Simulation summary

CoPt2RhO5 (Imm2) | r²SCAN+U (remark: the magnetic order is undecided) | magnetization M 0.06 μ_B/atom
AcHO (R$\bar{3}$m) | DFT (r2SCAN) | magnetization M 0.00 μ_B/atom
HfTaWB2 (Amm2) | DFT (r2SCAN) | magnetization M 0.00 μ_B/atom
FeMnO$_{3}$ (C2/m) | r²SCAN+U | magnetization M 0.00 μ_B/atom
PtMgO$_{3}$ (R3c) | DFT (r2SCAN) | magnetization M 0.00 μ_B/atom
Zn$_{3}$Ag$_{6}$Cu$_{2}$Si$_{2}$ (P$\bar{4}$3m) | DFT (r2SCAN) | magnetization M 0.00 μ_B/atom
In3GaN4 (Cm) | hybrid DFT (HSE06) | magnetization M 0.00 μ_B/atom
ZrIrSb (F-43m) | r²SCAN+rVV10 | magnetization M 0.00 μ_B/atom
Ca2Sn2Te3Se (P4mm) | r²SCAN+rVV10 | magnetization M 0.00 μ_B/atom
BiMgSb$_{2}$ (P2$_{1}$/m) | r²SCAN+rVV10 | magnetization M 0.00 μ_B/atom
Zn$_{9}$Pd$_{8}$ (Immm) | DFT (r2SCAN) | magnetization M 0.00 μ_B/atom
CaCuZn4 (P-6m2) | DFT (PBEsol) | magnetization M 0.00 μ_B/atom
Al$_{2}$S$_{3}$ (aluminum sulfide) (R$\bar{3}$c) | DFT (r2SCAN) | magnetization M 0.00 μ_B/atom
V$_{2}$Al$_{4}$O$_{11}$ (P321) | r²SCAN+D4 | magnetization M 0.00 μ_B/atom
CuNiSi (P6$_{3}$/mmc) | DFT (r2SCAN) | magnetization M 0.00 μ_B/atom
2H-silver nickelate (P6$_{3}$/mmc) | DFT (r2SCAN) | magnetization M 0.25 μ_B/atom